When an isolated pair of neutral V and La atoms (lowest electronic state found, relative to the separate atoms) is calculated with scalar-relativistic ωB97M-V (remark: not checked against measurements), the two-body interaction energy at 1.3 Å separation is 38.52 eV, the two-body interaction energy at 1.4 Å separation is 23.58 eV, the two-body interaction energy at 1.5 Å separation is 13.89 eV, the two-body interaction energy at 1.6 Å separation is 7.625 eV, the two-body interaction energy at 1.8 Å separation is 1.330 eV and the two-body interaction energy at 2 Å separation is -0.849 eV.
We ran r²SCAN on S migration by the interstitial mechanism in HfZrO4 [Pc] (an ordered alloy, path: the lowest for long-range travel along one line, charge +2) (remark: a rival form or path lies close; not checked against measurements) and found that its lowest eigenvalue of the saddle-point elastic dipole tensor relative to the orientation-averaged ground state (positive for lattice expansion) is -2.2 eV, its middle eigenvalue of ΔP = P_saddle − ⟨P_ground state⟩, with ⟨ ⟩ the average over orientations (positive for lattice expansion) is 9.9 eV and its largest principal value of the saddle-point elastic dipole tensor relative to the orientationally averaged ground-state dipole tensor (positive for lattice expansion) is 21.9 eV.
When the aqueous cleavage of the Si-Si bond of Si(OH)-Si under the dimer of a nine-atom cage cut from Si(100) and capped with H (a cluster model of silicon) by water (3 further explicit waters, in pure water, direct path with no adduct) is calculated with LC-ωPBE-D3(BJ)/SMD//B3LYP-D4 (remark: this method missed its lab check), the Gibbs free energy of association of the separated reactants into the reactant complex at 25 °C is 11.7 kJ mol⁻¹, the free energy of the first transition state (Si–O bond formation, Si–Si bond breaking and hydrogen transfer) with respect to the isolated reactants at 25 °C is 106.1 kJ mol⁻¹, the relative Gibbs energy ΔG of the intermediate (bond cleaved, incoming group bound to the central atom, 25 °C, separated reactants as zero) is 96.6 kJ mol⁻¹, the relative Gibbs energy of TS2 (2 H transfers, 25 °C, separated reactants = 0) is 94.8 kJ mol⁻¹ and the Gibbs free energy of the product complex relative to the separated reactants at 25 °C is -66.4 kJ mol⁻¹.
When the CF3⁻ + CH3⁺ ion-pair channel of gas-phase CH3CF3 under electron impact (parent molecule: 1,1,1-trifluoroethane) is calculated with r²SCAN-D4//ωB97X-D3(BJ) (remark: not checked against measurements), the thermochemical threshold at 0 K is 12.66 eV.
We ran r²SCAN ΔSCF on r²SCAN+rVV10 geometries on a C atom (in a molecule with no bond to the surface; bonded to 3 H and N; one of 8 alike) of intact adsorbed Sn(NMe2)4 on (101) face of alpha-cristobalite SiO2 carrying 4.9 hydroxyls per square nanometre as single silanols (coverage 0.61 per nm²) (remark: not checked against measurements) and found that its ΔBE(C 1s) relative to C bound to 3 H and N in TDMASn vapor is 0.72 eV, its initial-state shift ΔE_init(C 1s) relative to C bonded to 3 H and N in a free Sn(NMe2)4 molecule is 1.36 eV and its final-state (screening) part of the C 1s shift (relative to C bonded to 3 H and N in gaseous Sn(NMe2)4) is -0.64 eV.
When Heusler Cu2TiAl is calculated with LAK (remark: not checked against measurements), the areal ballistic conductance for transport normal to the (001) plane is 0.599 ×10¹⁵ S/m², the areal ballistic conductance for transport normal to the (110) plane is 0.642 ×10¹⁵ S/m², the areal ballistic conductance for transport normal to the (111) plane is 0.687 ×10¹⁵ S/m² and the ballistic conductance per area, mean over all planes is 0.650 ×10¹⁵ S/m².
When AlCl3 adsorbed on bare Ag(111) (coverage 0.87 per nm², intact) is calculated with r²SCAN+rVV10, the shortest Al-Ag bond length between adsorbate and surface is 2.79 angstrom and the largest Δd(Al-Cl) on adsorption is 0.088 angstrom.
We ran ωB97M-V/C-PCM//B3LYP-D4 with no outer waters on the aqueous equilibrium [TeO(OH)5]⁻ + H2O2 ⇌ [TeO(HO2)(OH)4]⁻ + H2O (ligand, in any protonation state: peroxide) (remark: not checked against measurements, and ωB97M-V/SMD's mean absolute error on binding constants is 8.1 log units) and found that its log K at 25 °C is -0.2.
We ran LAK ΔSCF on r²SCAN geometries on an O atom (neighbours Ga at 1.85 Å (which has 4 O), Ga at 1.87 Å (4 O), Zn at 1.99 Å (3 O); 2.55 Å from the defect) at an O vacancy (charge 0; the missing O was bonded to 1 In, 2 Ga and 1 Zn; nearest metals In at 1.4 Å, Ga at 1.8 Å, Zn at 2.5 Å, Ga at 2.5 Å and Ga at 3.5 Å) in amorphous mixed oxide of indium, gallium and zinc in the atomic proportions 1:2:1 (remark: not checked against measurements; a learned potential made the glass) and found that its ΔBE(O 1s) relative to the O mean in the defect-free film is 0.39 eV.
When a rutile TiO2/HfO2 (001) superlattice (3 and 1 cation planes in turn, stress-free, space group Imma, the ideal rutile cell's axes a ≤ b) is calculated with PBEsol on r²SCAN+rVV10 geometries (remark: not checked against measurements), the mean Born effective charge Z*aa of O is -2.89 e, the mean O BEC along b is -2.89 e and the average dynamical effective charge of oxygen in the c direction is -3.50 e.
When H_i near the interfaces of Hf0.5Zr0.5O2 with a SiO2 interlayer on Si(001) (6.5 Å into the Si from interface 1, the upper (001) face of Si against SiO2, bonded to 2 Si at charge +1, bonded to 1 Si at charge -1, Fermi level at the VBM of Si, against H2 molecules) is calculated with r²SCAN (remark: one site in one model; its depth differs with its charge; not checked against measurements), the E_f (q = +1) is 1.02 eV.
We ran r²SCAN+rVV10//rev-vdW-DF2 on the dissociation step *CCHCHCCHC → *CCHCHC + *CHC on I/Rh(111) with 3.0 I atoms per nm² already on the surface (1.01 nm² cell) (remark: the same calculation in rev-vdW-DF2 missed its lab check on clean surfaces' barriers; the slab's lower magnetic state isn't used) and found that its barrier height from the adsorbed reactant to the transition state is 1.53 eV, its reverse activation energy relative to the separately adsorbed products is 1.62 eV and its ΔΔE_TS (covered − clean, each vs. gas phase) is 0.69 eV.
We ran rev-vdW-DF2 on SiHF adsorbed on Mo(321) (remark: this method missed its lab check) and found that its formation energy w.r.t. HF(g) + SiH4(g) + H2(g) is -3.29 eV.
When tetragonal ScCu2 [I4/mmm, no. 139] is calculated with GGA-PBEsol (remark: not checked against measurements), the e-ph coupling constant is 0.211, the λtr along the a axis is 0.244, the transport EPC constant λtr (c axis) is 0.208 and the ω_log is 15.1 meV.
We ran B2GP-PLYP-D3(BJ)//ωB97X-D3(BJ) on the gas-phase ion-pair formation e⁻ + Zn(NHMe) → Zn⁺ + NHMe⁻ + e⁻ (remark: not checked against measurements) and found that its thermochemical threshold at 0 K is 9.60 eV.
We ran HSE on N_O in amorphous In-Ga oxide (In:Ga = 2:1) (mean over 3 sites with 1 In + 2 Ga around the replaced O) (remark: a learned potential made the glass; not checked against measurements, and a related check on crystals missed; a single hole may be bound too weakly) and found that its (+/0) charge transition level below the CBM is 0.14 eV, its (0/-) charge transition level below the CBM is 0.68 eV, its (+/0) charge transition level above the VBM is 2.26 eV and its (0/-) charge transition level above the VBM is 1.72 eV.
When O_N in the TaN(001)/a-HfO2/TaN(001) stack (4.5 Å inside the electrode from interface 1, at a site bonded to 6 Ta, 8.0×10¹³ per cm²) is calculated with HSE (remark: one site in one model), the atoms-in-molecules (AIM) net charge on the oxygen atom is -1.47 e.
We ran r²SCAN+rVV10//rev-vdW-DF2 on the reaction Ti(CH3)CpCl2* + H* → TiCpCl2* + CH4* on Al-terminated γ-TiAl(110) (remark: the same calculation in rev-vdW-DF2 missed its lab check; the barrier may be far too high, as the path may not begin at the reactant's lowest pose; the slab's lower magnetic state isn't used) and found that its activation energy Ea (reference: reactants adsorbed separately) is 1.59 eV.
We ran r²SCAN with a full core hole on an O atom (neighbours In at 2.11 Å (which has 5 O), In at 2.11 Å (5 O), In at 2.15 Å (5 O), In at 2.30 Å (5 O)) in amorphous In2O3 (defect-free, quenched sample 3, 1 eV broadening, energy scale calibrated to ZnO's measured peak) (remark: not checked against measurements; a learned potential made the glass) and found that its maximum cross-section σ_max of the 1st of 3 O K-edge absorption peaks is 1.33 Mb, its σ_peak (O K-edge, 2nd of 3 peaks) is 0.49 Mb and its O K-edge absorption cross section at the 3rd of 3 peaks is 0.43 Mb.
We ran scalar-relativistic r²SCAN on the Se + Zr system (two neutral atoms in free space) (lowest electronic state found) and found that its HOMO energy at 0.7 Å is -4.19 eV, its HOMO energy at 0.8 Å is -3.64 eV, its HOMO energy at 0.9 Å is -3.04 eV, its HOMO energy at 1 Å is -2.51 eV, its HOMO energy at 1.1 Å is -3.19 eV and its HOMO energy at 1.2 Å is -2.80 eV.
When the reaction Si-O + H2O → Si-OH + H-O of one molecule with one Si-O bond in borosilicate glass (Si30B8O72 model, Si:B = 15:4) (at one 1.62 Å bond picked for a low transition state, with the attacked Si bonded to 4 O, and the leaving O to 2 Si at an angle of 149° to the bond) is calculated with transition-state theory on r²SCAN+rVV10 (remark: not checked against measurements; the glass is a bond-switching model; no tunnelling or back reaction), the log10(A/s⁻¹) at 900 °C (ZPE term included in A) is 12.4.
When the Pd + Ba system (two neutral atoms in free space) (lowest electronic state found, the interaction energy over the bare nuclei's repulsion) is calculated with scalar-relativistic r²SCAN (remark: not checked against measurements), the screening function at an interatomic distance of 0.8 Å is 0.0150, the screening function at an interatomic distance of 0.9 Å is 0.0106, the screening function at an interatomic distance of 1 Å is 0.00731, the screening function at an interatomic distance of 1.1 Å is 0.00497, the screening function at an interatomic distance of 1.2 Å is 0.00337 and the screening function at an interatomic distance of 1.3 Å is 0.00226.
When the gas-phase dissociation CClI2⁻ → CClI⁻ + I is calculated with ωB97M-V//ωB97X-D3(BJ) (remark: not checked against measurements), the dissociation energy at 0 K is 2.06 eV.
We ran RPBE on an isolated Mo adatom on strained W(110) (in-plane εxx = εyy = −1.5%) (remark: the same calculation in r2SCAN+rVV10 missed its lab check on metal adatoms) and found that its adsorption energy referenced to the isolated gas-phase atom (negative if bound) is -5.049 eV.